DFT results

Ag2SnSe3 in Cm, monoclinic; LDA; computed gap between filled and empty levels 0.020 eV